{"compound": "Si: silicon with 1 B and 2 Sb added, and 2 Si removed, structure 867f23", "method": "PBEsol", "E − E_initial [eV]": 0.51}